[r2SCAN, harmonic] ThTi2O6 in C2/m, element: Th: one-dimensional root-mean-square displacement of thorium at 298 K from r2SCAN = 0.099 Å